Within r2SCAN, a gold interstitial defect (Au_{i}) in ordered Ge0.25Si0.75 (space group P-4m2, tetragonal) (ordered alloy) (remark: the spin is unsure; a lower state may be missing) is found to have a unpaired electrons (charge +1) of 0.0, a unpaired electrons (charge 0) of 1, a unpaired electrons (charge -1) of 0.0 and a local moment on the Au atom (charge 0, in its PAW sphere) of 0.13 μB.
An iridium substitutional on aluminum (Ir_{Al}) in CuAu-ordered Ga0.5Al0.5As (space group P-4m2, tetragonal) (ordered alloy) was studied in r2SCAN (remark: the spin is unsure; a lower state may be missing), where its unpaired electrons (charge +1) equals 1 and its local moment on the Ir atom (charge +1, in its PAW sphere) equals 0.40 μB.
A lanthanum substitutional on boron (La_{B}) in hexagonal BN was studied in r²SCAN+rVV10 (remark: the spin is unsure), where its unpaired electrons (charge +1) equals 1, its unpaired electrons (charge 0) equals 0.0, its unpaired electrons (charge -1) equals 1, its local moment on the La atom (charge +1, in its PAW sphere) equals 0.00 μB and its local moment on the La atom (charge -1, in its PAW sphere) equals 0.21 μB.
A potassium substitutional on bismuth (K_{Bi}) in Aurivillius-phase SrBi2Ta2O9 (space group Cmc21, orthorhombic) was studied in r2SCAN (remark: the spin is unsure), where its unpaired electrons (charge +3) equals 1, its unpaired electrons (charge +2) equals 2, its unpaired electrons (charge +1) equals 1, its unpaired electrons (charge 0) equals 0.0 and its unpaired electrons (charge -2) equals 0.0.
Within r²SCAN+rVV10, a rhenium substitutional on molybdenum (Re_{Mo}) in 3R-MoS2 (remark: the spin is unsure) is found to have a unpaired electrons (charge +1) of 0.0, a unpaired electrons (charge 0) of 1 and a local moment on the Re atom (charge 0, in its PAW sphere) of 0.35 μB.
Within r2SCAN, a chromium substitutional on aluminum (Cr_{Al}) in wurtzite AlN (space group P63mc, hexagonal) is found to have a unpaired electrons (charge +3) of 0.0, a unpaired electrons (charge +2) of 1, a unpaired electrons (charge +1) of 2, a unpaired electrons (charge 0) of 3, a unpaired electrons (charge -1) of 4 and a unpaired electrons (charge -2) of 5.
An antimony substitutional on boron (Sb_{B}) in Al7BN8 (space group Cm, monoclinic) (ordered alloy) was studied in r2SCAN, where its unpaired electrons (charge +2) equals 0.0, its unpaired electrons (charge +1) equals 1, its unpaired electrons (charge 0) equals 0.0, its unpaired electrons (charge -2) equals 0.0 and its local moment on the Sb atom (charge +1, in its PAW sphere) equals 0.17 μB.
A silicon substitutional on nitrogen (Si_{N}) in YAl3N4 (space group Cm, monoclinic) (ordered alloy, Wyckoff position 2a, coordinated by 4 Al at an average distance of 2.02 Å) was studied in r2SCAN (remark: a lower state may be missing), where its unpaired electrons (charge +5) equals 0.0, its unpaired electrons (charge +4) equals 1, its unpaired electrons (charge +3) equals 0.0, its unpaired electrons (charge +2) equals 1, its unpaired electrons (charge +1) equals 0.0 and its unpaired electrons (charge 0) equals 1.
Zn on Ga's site in wurtzite GaN (space group P63mc) was studied in r2SCAN, where its unpaired electrons (charge 0) equals 1 and its unpaired electrons (charge -1) equals 0.0.
Within r2SCAN, Si on O's site in monoclinic HfO2 (space group P21/c) (on the 4e site with 3 Hf + 1 O neighbours at a mean 2.19 Å) is found to have a unpaired electrons (charge +6) of 0.0, a unpaired electrons (charge +4) of 0.0, a unpaired electrons (charge +2) of 0.0, a unpaired electrons (charge 0) of 0.0, a unpaired electrons (charge -2) of 0.0 and a unpaired electrons (charge -3) of 1.
Au on Hf's site in HfZrO4 (space group Cmmm) was studied in r2SCAN (remark: the spin is unsure), where its unpaired electrons (charge +1) equals 0.0, its unpaired electrons (charge 0) equals 1, its unpaired electrons (charge -1) equals 0.0, its unpaired electrons (charge -2) equals 1, its unpaired electrons (charge -3) equals 0.0 and its local moment on the Au atom (charge 0, in its PAW sphere) equals 0.39 μB.
Si on N's site in Ta3N5 (space group Cmcm) (on the 8f site with 4 Ta neighbours at a mean 2.12 Å) was studied in r2SCAN (remark: a lower state may be missing), where its unpaired electrons (charge +7) equals 0.0, its unpaired electrons (charge +5) equals 0.0, its unpaired electrons (charge +3) equals 0.0 and its unpaired electrons (charge +2) equals 1.
An arsenic interstitial defect (As_{i}) in B4 ZnO was studied in r2SCAN (remark: the spin is unsure; a lower state may be missing), where its unpaired electrons (charge +3) equals 0.0, its unpaired electrons (charge +1) equals 0.0, its unpaired electrons (charge 0) equals 1 and its local moment on the As atom (charge 0, in its PAW sphere) equals 0.33 μB.
Within r2SCAN, Na on Al's site in YAG (Y3Al5O12) (space group Ia-3d) (on the 16a site with 6 O neighbours at a mean 1.92 Å) (remark: a lower state may be missing) is found to have a unpaired electrons (charge -1) of 1 and a unpaired electrons (charge -2) of 0.0.
Within r²SCAN+rVV10, interstitial Al in 2H-MoSe2 (space group P63/mmc) (remark: the spin is unsure; a lower state may be missing) is found to have a unpaired electrons (charge +2) of 1, a unpaired electrons (charge +1) of 0.0 and a local moment on the Al atom (charge +2, in its PAW sphere) of 0.10 μB.
Within r2SCAN, Sb on Si's site in alpha-Si3N4 (space group P31c) (on the 6c site with 4 N neighbours at a mean 1.74 Å) is found to have a unpaired electrons (charge +1) of 0.0, a unpaired electrons (charge -1) of 0.0, a unpaired electrons (charge -2) of 1, a unpaired electrons (charge -3) of 0.0 and a local moment on the Sb atom (charge -2, in its PAW sphere) of 0.24 μB.
A nickel substitutional on germanium (Ni_{Ge}) in α-GeSe (space group Pnma, orthorhombic) was studied in r²SCAN+rVV10, where its unpaired electrons (charge 0) equals 2, its unpaired electrons (charge -1) equals 1, its unpaired electrons (charge -2) equals 0.0, its local moment on the Ni atom (charge 0, in its PAW sphere) equals 1.29 μB and its local moment on the Ni atom (charge -1, in its PAW sphere) equals 0.79 μB.
Within r2SCAN, a silicon substitutional on fluorine (Si_{F}) in alpha-AlF3 (space group R-3c, rhombohedral) is found to have a unpaired electrons (charge -3) of 0.0, a local moment on the Si atom (charge +2, in its PAW sphere) of 0.22 μB, a local moment on the Si atom (charge 0, in its PAW sphere) of 0.32 μB and a local moment on the Si atom (charge -2, in its PAW sphere) of 0.28 μB.
Within r2SCAN, Ni on Ti's site in rutile TiO2 (space group P42/mnm) is found to have a unpaired electrons (charge 0) of 0.0, a unpaired electrons (charge -1) of 1, a unpaired electrons (charge -2) of 2, a local moment on the Ni atom (charge -1, in its PAW sphere) of 0.86 μB and a local moment on the Ni atom (charge -2, in its PAW sphere) of 1.61 μB.
A nickel substitutional on germanium (Ni_{Ge}) in zinc-blende Ge0.5Si0.5 was studied in r2SCAN, where its unpaired electrons (charge 0) equals 0.0, its unpaired electrons (charge -1) equals 1, its unpaired electrons (charge -2) equals 0.0 and its local moment on the Ni atom (charge -1, in its PAW sphere) equals 0.34 μB.
A copper interstitial defect (Cu_{i}) in periclase (MgO) was studied in r2SCAN (remark: the spin is unsure; a lower state may be missing), where its unpaired electrons (charge +2) equals 1, its unpaired electrons (charge +1) equals 0.0, its unpaired electrons (charge 0) equals 1 and its local moment on the Cu atom (charge +2, in its PAW sphere) equals 0.48 μB.
Within r2SCAN, C on O's site in α-Al2O3 (space group R-3c) (remark: the spin is unsure) is found to have a unpaired electrons (charge +4) of 0.0, a unpaired electrons (charge 0) of 2, a unpaired electrons (charge -1) of 1, a unpaired electrons (charge -2) of 0.0, a local moment on the C atom (charge 0, in its PAW sphere) of 0.80 μB and a local moment on the C atom (charge -1, in its PAW sphere) of 0.39 μB.
Within r2SCAN, a tungsten interstitial defect (W_{i}) in ordered Sc0.125Al0.875N (space group Cm, monoclinic) (ordered alloy) (remark: the spin is unsure; a lower state may be missing) is found to have a unpaired electrons (charge +6) of 0.0, a unpaired electrons (charge +5) of 1, a unpaired electrons (charge +4) of 2, a unpaired electrons (charge +3) of 3, a unpaired electrons (charge +1) of 1 and a unpaired electrons (charge 0) of 0.0.
Within r2SCAN, an iridium substitutional on silicon (Ir_{Si}) in 4H-SiC (space group P63mc, hexagonal) (Wyckoff 2b site, 4-fold coordinated by C, mean neighbour distance 1.89 Å) (remark: the spin is unsure) is found to have a unpaired electrons (charge +1) of 0.0, a unpaired electrons (charge 0) of 1, a unpaired electrons (charge -1) of 2, a unpaired electrons (charge -2) of 3, a local moment on the Ir atom (charge 0, in its PAW sphere) of 0.38 μB and a local moment on the Ir atom (charge -1, in its PAW sphere) of 0.75 μB.
Within r²SCAN+rVV10, interstitial P in monoclinic As2Se3 (space group P21/c) (remark: the spin is unsure; a lower state may be missing) is found to have a unpaired electrons (charge +3) of 0.0, a unpaired electrons (charge +1) of 0.0, a unpaired electrons (charge 0) of 1, a unpaired electrons (charge -1) of 0.0, a unpaired electrons (charge -3) of 0.0 and a local moment on the P atom (charge 0, in its PAW sphere) of 0.03 μB.
A nitrogen substitutional on oxygen (N_{O}) in cuprite (Cu2O) was studied in r2SCAN (remark: the spin is unsure), where its unpaired electrons (charge +1) equals 2 and its unpaired electrons (charge -1) equals 0.0.
A ruthenium substitutional on indium (Ru_{In}) in zinc-blende InSb (space group F-43m, cubic) was studied in r²SCAN+rVV10 (remark: the spin is unsure), where its unpaired electrons (charge +1) equals 0.0, its unpaired electrons (charge 0) equals 1 and its local moment on the Ru atom (charge 0, in its PAW sphere) equals 0.56 μB.
Within r2SCAN, an yttrium substitutional on beryllium (Y_{Be}) in wurtzite BeO is found to have a unpaired electrons (charge +1) of 0.0, a unpaired electrons (charge 0) of 1, a unpaired electrons (charge -1) of 0.0, a unpaired electrons (charge -2) of 1, a unpaired electrons (charge -3) of 0.0 and a local moment on the Y atom (charge 0, in its PAW sphere) of 0.62 μB.
A hydrogen interstitial defect (H_{i}) in α-quartz GeO2 (space group P3121, trigonal) was studied in r2SCAN, where its unpaired electrons (charge +1) equals 0.0, its unpaired electrons (charge 0) equals 1 and its unpaired electrons (charge -1) equals 0.0.
A silver interstitial defect (Ag_{i}) in cubic Y2O3 (space group Ia-3, cubic) was studied in r2SCAN (remark: the spin is unsure; a lower state may be missing; the guest may have taken a host atom's site), where its unpaired electrons (charge -1) equals 0.0.
Within r²SCAN+rVV10, a nitrogen substitutional on selenium (N_{Se}) in cristobalite-like GeSe2 (space group I-42d, tetragonal) is found to have a unpaired electrons (charge 0) of 1 and a unpaired electrons (charge -1) of 0.0.
A molybdenum interstitial defect (Mo_{i}) in trigonal LiNbO3 was studied in r2SCAN (remark: the spin is unsure; a lower state may be missing), where its unpaired electrons (charge 0) equals 0.0.